DFT results

- 4H-type SrGeO3, unstressed: GGA-PBEsol (remark: not checked against measurements; the 4H hexagonal cell's phonons weren't tested) energy relative to the perovskite phase 61.0 meV per formula unit
- NdAlO3 in its ilmenite form, unstressed: r²SCAN+rVV10 (remark: not checked against measurements; the ilmenite-type cell's phonons weren't tested) energy relative to the perovskite phase 1526.6 meV per formula unit